[DFT-PBEsol] AlReSi (space group I4mm): magnetic moment per atom = 0.00 Bohr magnetons per atom
[DFT-r2SCAN] Lu2GeO5 (space group C2/c): incompressibility = 88 GPa
[DFT-r2SCAN] Ga8BiAs7 (space group F-43m): G = 43 GPa, modulus of elasticity in tension = 107 GPa
[DFT-r2SCAN] MgTe2O5 (space group Pbcn): calculated minimum direct energy gap = 2.74 eV, calculated band gap with SOC = 2.69 eV
[DFT-HSE06] Ba3PtZrSe2S4 (space group Cc): calculated E_g = 2.22 eV
[r2SCAN+U] CrRb2O4 (space group Pnma), (001) facet, no spin: surface energy per unit area = 0.24 J/m²
[DFT-r2SCAN] Ti3Ge2C2 (space group P-3m1): magnetic moment per atom = 0.00 Bohr magnetons per atom
[DFT-r2SCAN] ZrTlCsF8 (space group C2/c), (110) facet: surface energy per unit area = 0.22 J/m²
[DFT-r2SCAN] TiBaO3 (space group P63/mmc), (10-10) facet: ionization potential = 4.32 eV
[DFT-r2SCAN] LaF3 (space group P63/mmc): E_f = -4.49 eV per atom [lab value: LaF3 (P-3c1): formation enthalpy = -4.405 eV/atom]
[the study of a defect (r2SCAN, against HSE06's band edges)] Ca2AlTaO6 (space group R3), interstitial Cu: ΔH_f of the defect at E_F = E_VBM + E_g/2 in its most favorable growth limit = 1.92 eV, interstitial incorporation energy of copper from its elemental phase, with the Fermi level at the centre of the band gap = 1.92 eV
[DFT-r2SCAN] PdCuSb2 (space group P-3m1), (10-12) surface: E_vac − E_F = 4.64 eV
[DFT-r2SCAN] Al9Ir2La (space group I41/amd): incompressibility = 122 GPa
[r2SCAN+rVV10] Hf4Y2BaSe12 (space group P-31m): mass per unit volume = 6.00 g/cc, energy relative to competing phases = 47 meV atom⁻¹, cohesive energy per atom = 5.47 eV per atom
[r2SCAN+rVV10] CO2TeF6 (space group P2/m), (110) facet: ionization potential = 9.35 eV
[DFT-r2SCAN] SnCu2BaS4 (space group C2221): incompressibility = 33 GPa
[r2SCAN+rVV10] Ag2Te2S (space group C2/m), (10-1) surface (remark: perhaps lowered by a distortion): surface energy per unit area = 0.32 J/m²
[G0W0 from r2SCAN (with r2SCAN's spin-orbit coupling added)] LiScGeO4 (space group P4122): calculated smallest direct gap from G0W0 with spin-orbit coupling = 5.96 eV, calculated offset of the smallest direct gap above the band gap in G0W0 with SOC = 0.00 eV
[DFT-r2SCAN] GaCsH3 (space group P-1): mass per unit volume = 3.44 g/cc, energy relative to competing phases = 3 meV atom⁻¹, cohesive energy per atom = 2.40 eV per atom
[r2SCAN, against HSE06's band edges] chalcopyrite LiGaTe2 (space group I-42d), Zn on Ga's site: donor depth below E_c = 2.37 eV, E_A − E_V = 0.25 eV, distance of the deepest charge transition level from the closer band edge = 0.25 eV
[DFT-r2SCAN] Li2Ni2B (space group Immm): magnetic moment per atom = 0.00 Bohr magnetons per atom
[DFT-r2SCAN] V31O49 (space group P1): volume per atom = 10.3 Å^3/atom
[r2SCAN+rVV10] In7GdSe20 (space group P21) (remark: the magnetic order is undecided): magnetic moment per atom = 0.25 Bohr magnetons per atom
[DFT-r2SCAN] Pd3Au7 (space group P-6): magnetic moment per atom = 0.00 Bohr magnetons per atom